Simulation summary

With GGA-PBEsol, we obtain for WTiC2 (space group P31m) an electronic density of states near the Fermi level (within about 0.4 eV) of 0.462 states/eV per atom, a VRH shear modulus G of 83.67 GPa, a Hill Young's modulus EH of 226.2 GPa, an elastic stiffness constant C11 of 309.4 GPa, an elastic stiffness constant C12 of 204.1 GPa and an elastic stiffness constant C13 of 205.7 GPa.

Calculations on a substitutional Na impurity at the Ge site (site 1 of 2) in Pt2Ge (space group P31m) (site fraction 1/9) with GGA-PBEsol yield an electronic density of states near the Fermi level (within about 0.4 eV) of 0.403 states/eV per atom.

Calculations on AgPdAuSn4 (space group P2/m) with DFT-LDA yield an electronic density of states near the Fermi level (within about 0.4 eV) of 0.389 states/eV per atom.

With GGA-PBEsol, we obtain for a substitutional Se impurity at the As site in La2PdZnAs2O2 (space group P-4m2) (site fraction 1/8) an electronic density of states near the Fermi level (within about 0.4 eV) of 0.358 states/eV per atom.

With GGA-PBEsol, we obtain for a neutral vacancy on the Hf sublattice in Hf2Ni9Sn (space group P4/mmm) (48-atom supercell) an electronic density of states near the Fermi level (within about 0.4 eV) of 0.868 states/eV per atom.

Calculations on Co6Mg3AlSi2 (space group Immm) with MS0 yield an electronic density of states near the Fermi level (within about 0.4 eV) of 0.206 states/eV per atom and an energy of mixing ΔE_mix (reference states: Co2MgSi and Co2MgAl, both in space group Fm-3m) of -26.16 meV atom⁻¹.

Calculations on AgGaAl5 (space group P4/mmm) with SCAN yield an electronic density of states near the Fermi level (within about 0.4 eV) of 0.368 states/eV per atom.

Calculations on Mg3PdAl3SnGe (space group P-6) with vdW-DF3-opt2 yield an electronic density of states near the Fermi level (within about 0.4 eV) of 0.259 states/eV per atom and an energy of mixing ΔE_mix (reference states: Mg3PdAl3Ge2 and Mg3PdAl3Sn2, both in space group P-62m) of 7.715 meV atom⁻¹.

With HSEsol, we obtain for a neutral Cu vacancy (next to 4 Al, 3 Cu and 4 Ir) in Ir2Cu3Al3 (space group P3m1) (32-atom cell) an electronic density of states near the Fermi level (within about 0.4 eV) of 0.286 states/eV per atom.

With DFT-LDA, we obtain for Ca2Rh4GaSn3 (space group C222) an electronic density of states near the Fermi level (within about 0.4 eV) of 0.509 states/eV per atom.

Calculations on a substitutional Fe impurity at the Mo site (site 2 of 2) in Mo3Ru5 (space group P-6m2) (dopant: Fe, 16.7%) with HSE yield an electronic density of states near the Fermi level (within about 0.4 eV) of 0.696 states/eV per atom.

Calculations on La2Co4Ge3P (space group P4mm) with r²SCAN yield an electronic density of states near the Fermi level (within about 0.4 eV) of 0.648 states/eV per atom, a spin polarization P close to the Fermi level of 5.60 % and a maximum local spin moment of 0.993 Bohr magnetons.

Calculations on a substitutional Hf impurity at the Nb site in Ta3NbMo4 (space group P4/mmm) (site fraction 1/4) with GGA-PBEsol yield an electronic density of states near the Fermi level (within about 0.4 eV) of 0.745 states/eV per atom.

With GGA-PBEsol, we obtain for a substitutional vanadium impurity at the Ti site (site 1 of 2) in Ti3Ni13 (space group P-6m2) (dopant: V, 16.7%) (remark: doubtful) an electronic density of states near the Fermi level (within about 0.4 eV) of 1.067 states/eV per atom, a total spin moment per cell of 3.799 Bohr magnetons and a maximum local spin moment of 0.560 Bohr magnetons.

Calculations on TaNbAs2Se2 (space group C2/c) with r2SCAN+SOC yield an electronic density of states near the Fermi level (within about 0.4 eV) of 0.519 states/eV per atom.

Calculations on a substitutional Cd impurity at the In site in MgLaAgIn (space group F-43m) (site fraction 1/8) with GGA-PBEsol yield an electronic density of states near the Fermi level (within about 0.4 eV) of 0.418 states/eV per atom.